First-principles data

- ZrCoZn in P31m, Au substituting for Co (9-fold site), 1 in 9: DFT (r2SCAN) (remark: doubtful: the run may have ended in a false, metastable or unconverged electronic or spin state) spin polarization near E$_F$ -9.09 %, total spin moment per cell 1.817 μ_B, maximum local spin moment 1.151 μ_B
- cubic francium molybdenum chloride (Fr$_2$MoCl$_6$) in Fm-3m, neutral Fr vacancy, simulation box of 36 atoms: DFT (r2SCAN) spin polarization near E$_F$ 99.98 %, total spin moment per cell 7 μ_B, maximum local spin moment 1.329 μ_B
- tetragonal yttrium niobium iron silicide (Y$_2$NbFeSi$_2$) in P-4m2: DFT (r2SCAN) spin polarization near E$_F$ 2.56 %, maximum local spin moment 2.794 μ_B
- intermetallic Co$_2$Pt, (001)-cut slab, with a thickness of about 11 Å: DFT (r2SCAN) (remark: doubtful) spin polarization near E$_F$ -69.52 %
- Ti4CrCN4 in C2/m, neutral Ti vacancy (next to 1 C and 5 N), 30-atom cell: hybrid DFT (HSE06) (remark: not the ground state) spin polarization near E$_F$ -18.01 %, total spin moment per cell 6.247 μ_B, maximum local spin moment 2.479 μ_B
- Ni5Sn in R32, Zn substituting for Ni (next to 9 Ni and 3 Sn), 1 in 20: TM spin polarization near E$_F$ -18.09 %, total spin moment per cell 2.838 μ_B, maximum local spin moment 0.258 μ_B
- Fe4PtNi3 in R3m, (11-20) surface, 3.8 Å film: DFT (r2SCAN) (remark: doubtful) spin polarization near E$_F$ -56.55 %
- tetragonal intermetallic Co$_5$Pd in P4/mmm, (110) surface plane, film thickness 5.4 Å: AM05 (remark: doubtful) spin polarization near E$_F$ -72.42 %
- orthorhombic intermetallic RhCo$_2$Ni$_3$Al$_6$ in Amm2, neutral Al-on-Ni antisite (site 2 of 3), simulation box of 24 atoms: r²SCAN+rVV10 spin polarization near E$_F$ 3.66 %, total spin moment per cell 2.63 μ_B, maximum local spin moment 0.811 μ_B
- Cr in Im-3m, Pd substituting for Cr, 1 in 32: DFT (r2SCAN) (remark: doubtful) spin polarization near E$_F$ 38.84 %, total spin moment per cell 4.687 μ_B, maximum local spin moment 2.754 μ_B
- tetragonal calcium vanadium oxide (Ca$_6$VO$_8$) in I4/mmm: DFT (r2SCAN) spin polarization near E$_F$ 100 %, maximum local spin moment 1.012 μ_B
- W, Gd on a lattice site, sublattice concentration 1/32: DFT (PBEsol) spin polarization near E$_F$ -3.10 %, total spin moment per cell 6.891 μ_B, maximum local spin moment 6.876 μ_B
- cubic magnesium titanium hydride (Mg$_7$TiH$_{16}$) in Fm-3m, neutral Ti-on-Mg antisite (site 2 of 2), simulation box of 24 atoms: DFT (LDA) (remark: doubtful) spin polarization near E$_F$ -0.15 %
- CoCu5Al in R3m, (11-20) surface, 3.8 Å film: DFT (PBEsol) spin polarization near E$_F$ -34.76 %, maximum local spin moment 1.857 μ_B
- TiRu2IrCo4 in C2/m, Zn substituting for Co (site 1 of 3), 1 in 16: DFT (r2SCAN) spin polarization near E$_F$ -28.98 %, maximum local spin moment 1.839 μ_B
- tetragonal MnFe$_2$GeN in I4/mcm, (100) surface plane, film thickness 5.1 Å: DFT (PBEsol) (remark: not the ground state) spin polarization near E$_F$ -47.98 %
- filled skutterudite Fe$_4$CaSb$_{12}$, Ge dopant on a Sb site, sublattice concentration 1/24: DFT (r2SCAN) (remark: doubtful: the cells may be in different spin or electronic states, so their differences needn't come from the stated change) spin polarization near E$_F$ -40.93 %, total spin moment per cell 4.412 μ_B, maximum local spin moment 1.388 μ_B
- trigonal hafnium vanadium sulfide (HfVS$_4$) in P-3m1, neutral Hf-on-vanadium antisite, simulation box of 36 atoms: r²SCAN+D3(BJ) spin polarization near E$_F$ 87.17 %
- Sc2Co3Al in R-3m, neutral Co-on-Al antisite, 24-atom cell: hybrid DFT (HSE06) spin polarization near E$_F$ -0.36 %, total spin moment per cell 12.26 μ_B, maximum local spin moment 1.932 μ_B
- tetragonal intermetallic HfMnPd$_{14}$ in P4/mmm, neutral Hf-on-Pd antisite (site 2 of 5), simulation box of 32 atoms: DFT (PBEsol) spin polarization near E$_F$ -0.09 %, total spin moment per cell 8.574 μ_B, maximum local spin moment 3.853 μ_B
- Y3NpSb4 in Pm-3m: DFT (PBEsol) spin polarization near E$_F$ 84.76 %, maximum local spin moment 3.577 μ_B, Voigt–Reuss–Hill shear modulus 33.46 GPa, aggregate Young's modulus Y (VRH) 86.04 GPa, Hill-averaged Poisson ratio 0.285, polycrystalline P-wave velocity 3.931 km s⁻¹
- Mn3Co3Si2 in R3m, (11-20) surface, 3.9 Å film: DFT (r2SCAN) (remark: doubtful) spin polarization near E$_F$ -2.43 %
- SrCu2O3 in Cmmm, Ru substituting for Cu, 1 in 12: DFT (PBEsol) spin polarization near E$_F$ -6.11 %
- orthorhombic intermetallic FePtCu in Imm2, (100) surface plane, film thickness 5.4 Å: DFT (PBEsol) (remark: doubtful) spin polarization near E$_F$ -60.58 %